Simulation summary

| formula | case | method | remark | ΔE$_{elec}$ of reaction [eV] | reaction free energy at 200 °C with each gas at 1 bar [eV] | reaction free energy at 300 °C with each gas at 1 bar [eV] | reaction free energy at 400 °C with each gas at 1 bar [eV] |
|---|---|---|---|---|---|---|---|
| reaction MoH2Cp2(g) + 10 H2O(g) → Mo(s) + 10 CO(g) + 16 H2(g) | - | rev-vdW-DF2 | this method missed its lab check, putting depositions too far uphill | 15.73 | 2.98 | 1.00 | -1.01 |
| reaction RuCp2(g) + 10 (CH3)2NNH2(g) → Ru(s) + 10 CH3NCH2(g) + 10 HCN(g) + 15 H2(g) | - | RPBE//rev-vdW-DF2 | this method missed its lab check, putting depositions too far uphill | 13.07 | -8.37 | -11.90 | -15.48 |
| reaction CoH(PF3)4(g) + 1/2 Si2Cl6(g) + H2(g) → CoSi(s) + 4 PF3(g) + 3 HCl(g) | - | r2SCAN+rVV10//rev-vdW-DF2 | this method missed its lab check, putting depositions too far uphill | 4.11 | 0.48 | -0.21 | -0.89 |
| overall reaction RhH(PF$_{3}$)$_{4}$ (g) + AlH(CH$_{3}$)$_{2}$ (g) → RhAl (s) + 4PF$_{3}$ (g) + 2CH$_{4}$ (g) | - | optB88-vdW//rev-vdW-DF2 | this method missed its lab check, putting depositions too far uphill | -1.92 | -4.51 | -5.03 | -5.53 |
| reaction Ti(C6H6)2(g) + 9/2 [AlH(CH3)2]2(g) → Al3Ti(s) + 6 Al(CH3)3(g) + 2 C6H6(g) + 9/2 H2(g) | - | rev-vdW-DF2 | this method missed its lab check, putting depositions too far uphill | 1.41 | -3.52 | -4.48 | -5.43 |
| reaction IrH(PF3)4(g) + 5/2 [Al(N(CH3)2)3]2(g) → IrAl(s) + 4 AlF3(g) + 15 CH3NCH2(g) + 2 H2(g) + 4 PH3(g) | - | rev-vdW-DF2 | this method missed its lab check, putting depositions too far uphill | 17.34 | -2.67 | -6.24 | -9.79 |
| reaction Ir(MeCp)(cod)(g) + 75/4 O2(g) → Ir(s) + 14 CO2(g) + 19/2 H2O(g) | cod: 1,5-cyclooctadiene | rev-vdW-DF2 | this method missed its lab check, putting depositions too far uphill | -77.97 | -79.97 | -80.48 | -81.00 |
| reaction Rh(C2H4)2(acac)(g) + 8 N2O(g) → Rh(s) + 2 C2H4(g) + 5 CO2(g) + 7/2 H2(g) + 8 N2(g) | acac: acetylacetonate | optB88-vdW//rev-vdW-DF2 | this method missed its lab check, putting depositions too far uphill | -17.83 | -25.30 | -26.62 | -27.95 |
| the reaction Co(EtCp)2(g) → Co(s) + 5/3 cyclo[C(CHCH3)CHCHCHCH](g) + 7/6 C2H4(g) | - | r2SCAN+rVV10//rev-vdW-DF2 | this method missed its lab check, putting depositions too far uphill | 2.32 | 0.65 | 0.33 | 0.02 |
| reaction Sc(Me-amd)3(g) + 3 Al(CH3)3(g) → Al3Sc(s) + 3 CH3CHNCH3(g) + 9/2 C2H4(g) + 3 HCN(g) + 6 H2(g) | Me-amd: N,N'-dimethylacetamidinate | RPBE//rev-vdW-DF2 | this method missed its lab check, putting depositions too far uphill | 10.98 | 2.22 | 0.69 | -0.83 |
| reaction Co(iPr-dad)2(g) + 2 SiH4(g) → CoSi2(s) + 8/3 CH3CCH(g) + 2 CH3CN(g) + C2H4(g) + 2 HCN(g) + 26/3 H2(g) | iPr-dad: 1,4-diisopropyl-1,4-diazabutadiene | r2SCAN+rVV10//rev-vdW-DF2 | this method missed its lab check, putting depositions too far uphill | 12.13 | 1.02 | -0.92 | -2.88 |
| reaction 8/3 WSi2(s) + W(CO)6(g) → 3 SiO2(s) + 7/3 SiC(s) + 11/3 WC(s) | - | RPBE//rev-vdW-DF2 | this method missed its lab check, putting depositions too far uphill | -12.77 | -10.70 | -10.27 | -9.83 |
| reaction Ni(dmap)2(g) + 3 SiH2I2(g) → NiSi2(s) + CH3N(CH3)CH2C(CH3)O(g) + CH3CHCH2(g) + CH3NCH2(g) + SiI2(g) + H2(g) + H2O(g) + 4 HI(g) | dmap: 1-dimethylamino-2-propoxide | r2SCAN+rVV10//rev-vdW-DF2 | this method missed its lab check, putting depositions too far uphill | 4.91 | -0.20 | -1.15 | -2.10 |
| the reaction 4/3 RuAl(s) + RuCl4(g) → 7/3 Ru(s) + 2/3 [AlCl3]2(g) | - | rev-vdW-DF2 | this method missed its lab check, putting depositions too far uphill | -5.09 | -4.75 | -4.68 | -4.62 |
| the reaction Ti(N(CH3)2)4(g) + 3 SiH3Cl(g) → TiSi2(s) + SiHCl3(g) + 4 CH3NCH2(g) + 6 H2(g) | - | optB88-vdW//rev-vdW-DF2 | this method missed its lab check, putting depositions too far uphill | 4.91 | -0.07 | -0.94 | -1.82 |
| reaction 9 AlH3(N(CH3)3)(g) + Co2(CO)8(g) → Co2Al9(s) + 9 N(CH3)3(g) + 8 CO(g) + 27/2 H2(g) | - | rev-vdW-DF2 | this method missed its lab check, putting depositions too far uphill | 2.93 | -10.37 | -12.92 | -15.48 |
| the reaction Ru(tmm)(CO)3(g) + AlCl3(g) + 1/2 H2(g) → RuAl(s) + 2 C2H2(g) + 3 CO(g) + 3 HCl(g) | tmm: trimethylenemethane | r2SCAN+rVV10//rev-vdW-DF2 | this method missed its lab check, putting depositions too far uphill | 9.22 | 4.84 | 4.03 | 3.22 |
| reaction IrCl(CO)3(g) + SiH3CH3(g) → IrSi(s) + 3 CO(g) + H2(g) + CH3(g) + HCl(g) | - | rev-vdW-DF2 | this method missed its lab check, putting depositions too far uphill | 2.62 | -0.17 | -0.69 | -1.20 |
| reaction Cu(hfac)2(g) + 6 Al(CH3)2Cl(g) → CuAl(s) + 2 Al(hfac)(CH3)2(g) + 3 Al(CH3)Cl2(g) + 5 CH3(g) | hfac: hexafluoroacetylacetonate | RPBE//rev-vdW-DF2 | this method missed its lab check, putting depositions too far uphill | 4.11 | 2.06 | 1.71 | 1.36 |
| reaction NiCp2(g) + SiH3N(CH3)2(g) → NiSi(s) + 2 CpH(g) + CH3NCH2(g) + H2(g) | - | rev-vdW-DF2 | this method missed its lab check, putting depositions too far uphill | -0.64 | -1.98 | -2.24 | -2.50 |
| reaction 2 NiCp2(g) + Si3H8(g) → Ni2Si(s) + 2 cyclo[CH(SiH3)CHCHCHCH](g) + 2 CpH(g) | - | rev-vdW-DF2 | this method missed its lab check, putting depositions too far uphill | -3.82 | -4.26 | -4.38 | -4.48 |
| reaction Ru(acac)3(g) + 15 SiHCl3(g) → RuSi(s) + 15/2 SiCl4(g) + 13/2 SiCl2(g) + 15/2 C2H2(g) + 7/2 H2(g) + 2 HCl(g) + 6 H2O(g) | acac: acetylacetonate | r2SCAN+rVV10//rev-vdW-DF2 | this method missed its lab check, putting depositions too far uphill | 30.08 | 16.91 | 14.39 | 11.88 |
| the reaction 11/3 CoAl(s) + Co(CO)3(NO)(g) → 4/3 Al2O3(s) + AlN(s) + 14/3 Co(s) + 3 C(s) | - | rev-vdW-DF2 | this method missed its lab check, putting depositions too far uphill | -15.16 | -13.40 | -13.04 | -12.68 |
| reaction 11 Al3Ti(s) + Ti(CH3)2Cp2(g) → 12 TiC(s) + 33 Al(s) + 8 H2(g) | - | rev-vdW-DF2 | this method missed its lab check, putting depositions too far uphill | -4.27 | -10.56 | -11.47 | -12.38 |